- MgAu$_2$CoC (P4/mmm): MS-B86bl electronic density of states near the Fermi level (within about 0.2 eV) 0.431 states/eV per atom, near-E$_F$ spin polarization -57.59 %, maximum spin magnetic moment on a single atom 1.521 μB
- Cs$_2$SCl$_2$Br$_4$ (I4/mmm): DD-r2SCANH theoretical lowest direct bandgap 3.881 eV